r²SCAN predicts that SrIr4Ga2Ge4 (I-42m) has a crystallographic density Dx of 10.70 g/cc, an energy relative to competing phases of -10 meV atom⁻¹ and a cohesive energy Ec of 5.24 eV/atom.

r2SCAN+U gives 4H-SrMnO3 (P6_3/mmc, no. 194) a crystallographic density Dx of 5.42 g/cc and an energy relative to competing phases of -30 meV atom⁻¹.

r2SCAN+D4 gives As3Te4 (R-3m) a crystallographic density Dx of 6.50 g/cc, an energy relative to competing phases of 83 meV atom⁻¹ and a D(EF) of 0.50 per eV per atom.

r²SCAN gives CrNi12Zn3 (P4/mmm, no. 123) a crystallographic density Dx of 9.00 g/cc, an energy relative to competing phases of 11 meV atom⁻¹, a cohesive energy Ec of 4.07 eV/atom and a D(EF) of 0.78 per eV per atom.

r2SCAN+rVV10 predicts that AuSb3 (R-3m, no. 166) has a crystallographic density Dx of 9.15 g/cc, an energy relative to competing phases of 43 meV atom⁻¹, a cohesive energy Ec of 3.05 eV/atom and a D(EF) of 0.45 per eV per atom.

r²SCAN predicts that Sr5Ga6O14 (Cmc21) has a crystallographic density Dx of 4.86 g/cc, an energy relative to competing phases of 7 meV atom⁻¹ and a cohesive energy Ec of 5.19 eV/atom.

r2SCAN+rVV10 predicts that ThCr2Si2-type BaRu2As2 (spin-unpolarized) has a crystallographic density Dx of 7.69 g/cc, a cohesive energy Ec of 5.16 eV/atom and a D(EF) of 0.329 per eV per atom.

r²SCAN gives CoGa4 (Im-3m, no. 229) a crystallographic density Dx of 6.73 g/cc, an energy relative to competing phases of 69 meV atom⁻¹, a cohesive energy Ec of 3.30 eV/atom and a D(EF) of 0.50 per eV per atom.

r2SCAN+U gives Ni2FeSbO6 (R3, no. 146) a crystallographic density Dx of 6.16 g/cc and an energy relative to competing phases of 32 meV atom⁻¹.

r²SCAN gives Y3U2O10 (C2/m) a crystallographic density Dx of 7.95 g/cc, an energy relative to competing phases of 2 meV atom⁻¹ and a cohesive energy Ec of 7.20 eV/atom.

r²SCAN gives Dy2Ni2Zn (Cmmm, no. 65) a crystallographic density Dx of 9.02 g/cc, an energy relative to competing phases of 31 meV atom⁻¹ and a D(EF) of 0.64 per eV per atom.

r2SCAN+rVV10 gives Cd2SnGeAs4 (I-4, no. 82) a crystallographic density Dx of 5.62 g/cc, an energy relative to competing phases of 3 meV atom⁻¹ and a cohesive energy Ec of 2.96 eV/atom.

Measurements on Li3AsO4 (Pmn21) find a density of 3.07 g/cm³ (orthorhombic, 288 K). r2SCAN+rVV10 predicts that Li3AsO4 (Pmn21) has a crystallographic density Dx of 3.24 g/cc, an energy relative to competing phases of -146 meV atom⁻¹ and a cohesive energy Ec of 4.53 eV/atom.

r2SCAN+rVV10 gives Ca5BC4Cl3 (Cmcm, no. 63) a crystallographic density Dx of 2.46 g/cc, an energy relative to competing phases of 27 meV atom⁻¹ and a cohesive energy Ec of 5.20 eV/atom.

In experiments on LiCa4B3N6 (Im-3m), the density is 2.615 g/cm³ (cubic, X-ray density). r²SCAN gives LiCa4B3N6 (Im-3m) a crystallographic density Dx of 2.65 g/cc, an energy relative to competing phases of -41 meV atom⁻¹ and a cohesive energy Ec of 5.43 eV/atom.

r2SCAN+rVV10 predicts that Bi8S3 (R-3m, no. 166) has a crystallographic density Dx of 8.67 g/cc, an energy relative to competing phases of 37 meV atom⁻¹, a cohesive energy Ec of 2.86 eV/atom and a D(EF) of 0.06 per eV per atom.

r²SCAN predicts that MoIr2 (Pnma, no. 62) has a crystallographic density Dx of 18.30 g/cc, an energy relative to competing phases of -8 meV atom⁻¹, a cohesive energy Ec of 6.99 eV/atom and a D(EF) of 0.39 per eV per atom.

optB86b-vdW gives Pb3(BO3)2 (C2/m, no. 12) a crystallographic density Dx of 7.39 g/cc and an energy relative to competing phases of 16 meV atom⁻¹.

r²SCAN gives CaYCu4Si4 (P4/mmm) a crystallographic density Dx of 5.22 g/cc, an energy relative to competing phases of -2 meV atom⁻¹, a cohesive energy Ec of 4.58 eV/atom and a D(EF) of 0.24 per eV per atom.

r2SCAN+rVV10 gives Sc3SiN2 (P6_3/mmc, no. 194) a crystallographic density Dx of 3.85 g/cc, an energy relative to competing phases of 99 meV atom⁻¹, a cohesive energy Ec of 6.21 eV/atom and a D(EF) of 0.18 per eV per atom.

r2SCAN+D4 predicts that Bi2GeSe4 (R3m) has a crystallographic density Dx of 6.93 g/cc and an energy relative to competing phases of 45 meV atom⁻¹.

r²SCAN gives Cu2CdSiTe2S2 (Fmm2, no. 42) a crystallographic density Dx of 5.23 g/cc, an energy relative to competing phases of 78 meV atom⁻¹ and a cohesive energy Ec of 3.37 eV/atom.

r²SCAN gives Sc2S (R-3m, no. 166) a crystallographic density Dx of 3.28 g/cc, an energy relative to competing phases of 47 meV atom⁻¹, a cohesive energy Ec of 5.04 eV/atom and a D(EF) of 0.71 per eV per atom.

r²SCAN predicts that Nb18VGa11 (C2) has a crystallographic density Dx of 8.20 g/cc, an energy relative to competing phases of 48 meV atom⁻¹, a cohesive energy Ec of 5.42 eV/atom and a D(EF) of 0.42 per eV per atom.

optB86b-vdW gives (SF6)(SeF6)11 (P-3) a crystallographic density Dx of 3.24 g/cc and an energy relative to competing phases of 1 meV atom⁻¹.

r²SCAN gives Mn2Co3Ga (Cmmm, no. 65) a crystallographic density Dx of 8.57 g/cc, an energy relative to competing phases of 45 meV atom⁻¹, a cohesive energy Ec of 4.08 eV/atom and a D(EF) of 0.57 per eV per atom.

Experiment gives Ba2Ti3O8 (phase not stated) a density of 5.91 g/cm³. r²SCAN predicts that Ba2Ti3O8 (C2/m, no. 12) has a crystallographic density Dx of 4.83 g/cc, an energy relative to competing phases of 77 meV atom⁻¹ and a cohesive energy Ec of 6.47 eV/atom.

GGA-PBEsol gives Nb2Se (C2/m, no. 12) a crystallographic density Dx of 8.07 g/cc, an energy relative to competing phases of -4 meV atom⁻¹ and a D(EF) of 0.54 per eV per atom.

r²SCAN gives Mg2ZnS3 (Cc) a crystallographic density Dx of 2.70 g/cc, an energy relative to competing phases of 29 meV atom⁻¹ and a cohesive energy Ec of 3.70 eV/atom.

r2SCAN+U predicts that Ba3Fe2O6 (R-3, no. 148) has a crystallographic density Dx of 5.07 g/cc and an energy relative to competing phases of 41 meV atom⁻¹.

r²SCAN predicts that BaZr(BO3)2 (R-3c, no. 167) has a crystallographic density Dx of 4.37 g/cc, an energy relative to competing phases of -29 meV atom⁻¹ and a cohesive energy Ec of 6.87 eV/atom.

r2SCAN+rVV10 predicts that CdIn2F4 (I4/mmm, no. 139) has a crystallographic density Dx of 6.13 g/cc, an energy relative to competing phases of -1 meV atom⁻¹ and a cohesive energy Ec of 3.62 eV/atom.